DFT results

At the r²SCAN level, BaTm2NiO5 (space group P4/mbm) shows an energy above competing phases of 14 meV/atom.

According to r2SCAN+rVV10, Sr2SnP2 (space group Pnma) has an energy above competing phases of 81 meV/atom.

According to r²SCAN, Na₃NO₄ (space group R3c) has an energy above competing phases of 32 meV/atom.

According to r²SCAN, CaPtAl₄Si₂ (space group P-3m1) has an energy above competing phases of 7 meV/atom and a states at Fermi level of 0.22 per eV per atom.

At the r²SCAN level, Ni6InSb (space group Fm-3m) shows an energy above competing phases of 36 meV/atom and a states at Fermi level of 0.63 per eV per atom.

According to r²SCAN, BaNi₂Ge₂ (space group I4/mmm) has an energy above competing phases of 32 meV/atom.

At the r²SCAN level, BaLuSnS (space group Cmcm) shows an energy above competing phases of 78 meV/atom and a states at Fermi level of 0.32 per eV per atom.